Q: What does r²SCAN+D3(BJ) give for MoW2S6 in Cm?
A: The volume is 18 Å³ per atom.